Calculated properties

## BaPd₂GaSb (P4/nmm, #129), (100) slab, 4.6 Å thick
DFT-LDA results
computed energy band gap: 0.0 eV

## InGa2Te3 (Cm), sheet, 2 layers
HSE06+D3(BJ) results
computed energy band gap: 1.9 eV

## Nb₂Ir₂In (P4/mbm, #127), (100) slab, 3.8 Å thick
hybrid DFT (HSE06) results
computed energy band gap: 0.0 eV

## Nb₅V (C2/m, #12), (010) slab, 13.6 Å thick
HSE12s results
computed energy band gap: 0.0 eV

## Rh₂CoAl (P3m1, #156), (112̄0) slab, 5.4 Å thick
DFT (r2SCAN) results
computed energy band gap: 0.0 eV

## LaRuSn₃ (I4mm, #107), (100) slab, 7.1 Å thick
hybrid DFT (HSE06) results
computed energy band gap: 0.0 eV
observed: bulk LaRuSn3 (Pr3Rh4Sn13 type, Pm-3n): band gap = 0 eV (a metal, no gap)

## TaTiCo₅Ru (Pmm2, #25)
hybrid DFT (HSE06) results
computed energy band gap: 0.0 eV

## LaZnAs₂, (100) thin film, ≈8-Å-thick layer, indices in the ordered crystal's lattice basis
DFT (r2SCAN) results
computed energy band gap: 0.0 eV

## Ti₃TaNb (C2/m, #12), (110) slab, 12.8 Å thick
HISS results
computed energy band gap: 0.0 eV

## ordered InSe₀.₂₅S₀.₇₅ (P1, #1)
HSE06+D3 results
remark: doubtful: it relaxed to a cell whose proportions differ from the given one's by over 8%
computed energy band gap: 2.4 eV

## US₂Cl₂ (R3̄m, #166)
rVV10 results
computed energy band gap: 0.5 eV

## La₃Bi₇ (Cmmm, #65)
HISS results
computed energy band gap: 0.0 eV